{"formula": "Zn2AuAlS4", "sg": "I-42m", "xc": "r2SCAN+rVV10", "volume per atom [Å^3/atom]": 19.9}
{"formula": "wurtzite SiC", "xc": "derived from a search for surface states (r2SCAN)", "bulk bandgap retention at the surface with a semilocal functional [%]": 69}
{"formula": "CaY2BeO5", "sg": "P2_1/c", "xc": "r2SCAN meta-GGA", "volume per atom [Å^3/atom]": 11.3}
{"formula": "NdPdP", "sg": "P63/mmc", "xc": "r2SCAN meta-GGA", "crystallographic density Dx [g/cm3]": 7.72, "energy relative to the most stable decomposition products [meV/atom]": -58, "density of states at the Fermi level [per eV per atom]": 0.29}
{"formula": "CuBe2GaTe4", "sg": "I-4", "xc": "r2SCAN+rVV10", "formation energy [eV per atom]": -0.38}
{"formula": "Nb6RuZn(201) surface", "sg": "Pm-3", "xc": "r2SCAN meta-GGA", "surface energy [J m⁻²]": 2.66}
{"formula": "Cu16Zn8TiSi7S32", "sg": "Cm", "case": "no spin", "xc": "r2SCANh", "crystallographic density Dx [g/cm3]": 4.03}
{"formula": "Ca2Mn2C2N", "sg": "C2/m", "xc": "r2SCAN meta-GGA", "formation energy [eV per atom]": -0.40}
{"formula": "Cu2GeTeS2", "sg": "Cc", "xc": "r2SCAN meta-GGA", "crystallographic density Dx [g/cm3]": 5.20, "energy relative to the most stable decomposition products [meV/atom]": 22, "E_coh per atom [eV per atom]": 3.61}
{"formula": "PrCuGe", "sg": "P6_3/mmc", "xc": "r2SCAN meta-GGA", "crystallographic density Dx [g/cm3]": 7.23, "energy relative to the most stable decomposition products [meV/atom]": -57, "density of states at the Fermi level [per eV per atom]": 0.31}
{"formula": "Cd4TeSe3", "sg": "P-43m", "xc": "r2SCAN+rVV10", "crystallographic density Dx [g/cm3]": 5.66, "energy relative to the most stable decomposition products [meV/atom]": 11, "E_coh per atom [eV per atom]": 2.65}
{"formula": "SrCd4Sn2(211) surface", "sg": "P4_2/mnm", "xc": "r2SCAN meta-GGA", "remark": "on (211), C next to Cd and Sr, H to Sn and Sr", "final-state energy for CH4 dissociation onto adjacent sites (r2SCAN) [eV]": 0.94}
{"formula": "MnCo8", "sg": "I4/mmm", "xc": "r2SCAN meta-GGA", "total magnetic moment per atom [μB/atom]": 2.00}
{"formula": "Ca7CuPt24O48", "sg": "Cmmm", "xc": "r2SCAN meta-GGA", "remark": "the magnetic order is undecided", "total magnetic moment per atom [μB/atom]": 0.01}
{"formula": "Ca12Fe8Zr7TiSi4O48", "sg": "P-1", "xc": "r2SCAN+U", "formation energy [eV per atom]": -3.11}
{"formula": "In2Hf4N3", "sg": "P-3m1", "xc": "r2SCAN meta-GGA", "crystallographic density Dx [g/cm3]": 11.88, "E_coh per atom [eV per atom]": 6.27, "density of states at the Fermi level [per eV per atom]": 0.349}